Crystal, Case, Theory, Remark, Result
decomposition of surface-bound MoOF to surface-bound MoO and fluorine adatom on Mo(321), -, harmonic transition-state theory on optB88-vdW//rev-vdW-DF2, the same calculation in rev-vdW-DF2 missed its lab check on barriers, "log10 of the forward rate constant in s⁻¹ (200 °C) 8.3; log10 of the forward rate constant in s⁻¹ (300 °C) 9.1; log10 of the forward rate constant in s⁻¹ (400 °C) 9.7; log10 of the backward rate constant in s⁻¹ (300 °C, per site at unit coverages) 4.7"
decomposition of surface-bound CHCHCCHCHO to surface-bound CCHCCHCHO and hydrogen adatom on Ru(0001), -, harmonic transition-state theory on r2SCAN+rVV10//rev-vdW-DF2, the same calculation in rev-vdW-DF2 missed its lab check on barriers, "log10 of the forward rate constant in s⁻¹ (200 °C) 10.2; log10 of the forward rate constant in s⁻¹ (300 °C) 10.8; log10 of the forward rate constant in s⁻¹ (400 °C) 11.2; log10 of the backward rate constant in s⁻¹ (300 °C, per site at unit coverages) 7.6"
reaction NH3* + F* → NH2* + HF* on Rh(111) precovered with 6.0 N per nm², 1.01 nm² cell, harmonic transition-state theory on r2SCAN+rVV10//rev-vdW-DF2, the same calculation in rev-vdW-DF2 missed its lab check on clean surfaces' barriers; the layer has a lower arrangement that the search missed; a lower minimum lies just before the saddle; the slab's lower magnetic state isn't used, "log10 of the forward rate constant in s⁻¹ (200 °C, per site at unit coverages) 3.2; log10 of the forward rate constant in s⁻¹ (300 °C, per site at unit coverages) 4.9; log10 of the forward rate constant in s⁻¹ (400 °C, per site at unit coverages) 6.0"
AlCl₄* → AlCl₃* + Cl* on the Al-terminated Al₃Ti(110) surface, -, harmonic transition-state theory on RPBE//rev-vdW-DF2, -, "log10 of the forward rate constant in s⁻¹ (200 °C) 12.3; log10 of the forward rate constant in s⁻¹ (300 °C) 12.3; log10 of the forward rate constant in s⁻¹ (400 °C) 12.3; log10 of the backward rate constant in s⁻¹ (300 °C, per site at unit coverages) 7.6"